Calculated properties

## WS2, doped with 10^20.65 cm⁻³ Nb, grown at 1100 °C with anion share 0.7
VASP (PBEsol with hybrid band edges) results
log10 p (cm^-3): 20.65
acceptor level above the valence band maximum: 0.186 eV
thermodynamic supersaturation: 0.148 eV

## beryllium-doped GaSb with a dopant concentration of 10^19.8 cm⁻³, annealed at 400 °C after growth at 700 °C, an anion share of 1 and a hydrogen partial pressure of 10^−1 bar
HSE (33% exact exchange) defect energies in mass action results
log10 p (cm^-3): 19.80
common logarithm of the solubility per cubic centimeter: 20.14
thermodynamic supersaturation: -0.167 eV